Computed values

## methylated amorphous SiO2 (a model of SiOCH), with 2.8 Si-CH3 and 1.4 OH per nm², reaction OH* + BuPO3H2 → O2P(OH)Bu* + H2O (BuPO3H2 = butylphosphonic acid), 1.45 nm² cell, gas at 10 Pa
transition-state theory on optB88-vdW//r²SCAN+rVV10 results
remark: r2SCAN+rVV10 missed its lab check on sticking probabilities; one patch of a glass that a learned potential made; the slab may have a lower form
log10 of the net rate per site in s⁻¹ at 150 °C, ignoring competing reactions: 1.4
log10 of the net rate per site in s⁻¹ at 250 °C, ignoring competing reactions: 1.1
log10 of the net rate per site in s⁻¹ at 350 °C, ignoring competing reactions: 0.4
log10 of the net rate per site in s⁻¹ at 450 °C, ignoring competing reactions: -0.2

## a-Si3N4 with 4.3 NH2/nm² and 4.3 NH/nm², reaction N-H* + MoCl5 → N-MoCl4* + HCl at a full inhibitor layer of methanesulfonic acid (bound by MeSO3H + NH2* → CH3SO3* + NH3; 3.4 per nm²), less one molecule per cell,, A = 1.16 nm², P = 10 Pa
transition-state theory on HSE06-D3(BJ)//r²SCAN+rVV10 results
remark: not checked against measurements; its edge-sharing tetrahedra may be unusually reactive; one patch of a glass that a learned potential made; the slab has a lower form; with estimated vibrations
log10 of the net rate per site in s⁻¹ at 250 °C, ignoring competing reactions: 1.7
log10 of the net rate per site in s⁻¹ at 400 °C, ignoring competing reactions: 1.8
log10 of the net rate per site in s⁻¹ at 550 °C, ignoring competing reactions: 1.7